First-principles data

| Compound | Space group | System | Theory | Result |
|---|---|---|---|---|
| tetragonal RuIrCo | I4mm, No. 107 | substitutional In on the Ru site, 1 in 9 | r2SCAN meta-GGA | lattice parameter a 2.693 Å; c-axis lattice parameter 10.89 Å; ⟨d_NN⟩ (dopant site, 12-fold coordination) 2.729 Å; relative variation of the volume per atom 1.889 % |
| Pd3Se8 | R-3 | - | r2SCAN meta-GGA | lattice parameter a 8.877 Å; c-axis lattice parameter 10.41 Å |
| Cu2O | Pn-3m | Be substituting for Cu, 6.25% Be | r2SCAN meta-GGA | lattice parameter a 4.213 Å; ⟨d_NN⟩ (dopant site, 2-fold coordination) 1.521 Å; relative variation of the volume per atom -2.410 % |
| tetragonal Sc2HfIn3 | P4/mmm, No. 123 | - | r2SCAN meta-GGA | lattice parameter a 3.176 Å; c-axis lattice parameter 13.00 Å; mass per unit volume 7.761 g/cc; ⟨d_NN⟩ 3.119 Å; closest atom–atom distance 3.116 Å |
| monoclinic MgRuPb2O6 | C2/m, No. 12 | substitutional Ga on the Pb site, 1 in 6 | r2SCAN meta-GGA | lattice parameter a 9.536 Å; b lattice parameter 5.672 Å; c-axis lattice parameter 5.413 Å; ⟨d_NN⟩ (dopant site, 5-fold coordination) 2.013 Å; relative variation of the volume per atom -2.207 % |
| Al3B2As5 | Cm | Ge substituting for As (next to 2 Al and 2 B), 1 in 25 | r2SCAN meta-GGA | lattice parameter a 6.596 Å; b lattice parameter 18.75 Å; c-axis lattice parameter 3.709 Å; ⟨d_NN⟩ (dopant site, 4-fold coordination) 2.301 Å; relative variation of the volume per atom -0.030 % |
| monoclinic Zn2V3O8 | C2/m, No. 12 | substitutional Nb on the vanadium site (site 1 of 2), 1 in 6 | HSE06 hybrid DFT | lattice parameter a 10.55 Å; b lattice parameter 5.754 Å; c-axis lattice parameter 5.020 Å; ⟨d_NN⟩ (dopant site, 6-fold coordination) 1.970 Å; relative variation of the volume per atom 2.908 % |
| tetragonal Ni8AgCu3Sn4 | P4/mmm, No. 123 | - | r2SCAN meta-GGA | lattice parameter a 4.249 Å; c-axis lattice parameter 11.79 Å |
| La2InGe2 | P4/mbm | Zr substituting for La, 25% Zr | r2SCAN meta-GGA | lattice parameter a 7.689 Å; c-axis lattice parameter 4.198 Å; ⟨d_NN⟩ (dopant site, 15-fold coordination) 3.399 Å; relative variation of the volume per atom -6.375 % |
| Y3IrPtAgIn3 | P3 | Ni substituting for Pt, 1 in 6 | GGA-PBEsol | lattice parameter a 7.652 Å; c-axis lattice parameter 3.767 Å; ⟨d_NN⟩ (dopant site, 9-fold coordination) 2.932 Å; relative variation of the volume per atom -0.314 % |
| wurtzite-derived magnesium germanium nitride | - | substitutional Ir on the Ge site, 1 in 8 | r2SCAN meta-GGA | lattice parameter a 5.555 Å; b lattice parameter 6.613 Å; c-axis lattice parameter 5.196 Å; ⟨d_NN⟩ (dopant site, 4-fold coordination) 2.000 Å; relative variation of the volume per atom 1.662 % |
| tetragonal ordered W0.5Mo0.5Ge0.5Si1.5 | P4/mmm, No. 123 | - | r2SCAN meta-GGA | lattice parameter a 3.235 Å; c-axis lattice parameter 15.82 Å |